DFT results

crystal	symmetry	case	functional	calculated E<sub>g</sub> [eV]
CaHf<sub>2</sub>O<sub>6</sub>Pb	Imm2, #44	biaxially strained by +1% in the (100) plane	B1WC	4.41